In6AlAs4Sb3 (space group Cm), Pb substituting for In (site 3 of 6), 1 in 18 by vdW-DF2 (remark: doubtful: it includes the strain energy of another functional's geometry) -> substitution energy E_sub 0.66 eV
tetragonal Sc3NiZn2 (space group #123), (110)-oriented surface, 4.6 Å thin film by HSE06 (remark: doubtful: it includes the strain energy of another functional's geometry) -> surface energy 1.38 J/m2
rhombohedral RbK2SbBr6 (space group #146), chlorine-on-bromine substitution (site 2 of 2), 1 out of 18 by HSE06 -> computed maximum gap around the Fermi energy 3.919 eV, computed HOMO-LUMO gap 3.919 eV
YIr2P2, (100) thin film, about 8 Å thick, orientation given in the ordered crystal's axes, with platinum in place of the outermost iridium by LDA -> work function φ 4.61 eV
trigonal Ni2AuSn2 (space group #156), (11-20)-oriented surface, 8.5 Å thin film by HSE12+SOC -> work function φ 4.68 eV
pseudobrookite-type FeTi2O5, (001)-oriented surface, 10.0 Å thin film by PBEsol+DMFT -> largest long-lived d-shell local moment in the paramagnetic state 3.834 μ_B, maximum short-time (τ = 0) d-shell moment 3.865 μ_B
rhombohedral ScZr2Rh4Zn (space group #166), (11-20)-oriented surface, 11.2 Å thin film by r2SCAN+SOC (remark: doubtful: it includes the strain energy of another functional's geometry) -> surface energy 1.73 J/m2
LuPtP (space group P-6m2), (11-20) surface, 10.1 Å film by r²SCAN (remark: doubtful) -> work function φ 4.26 eV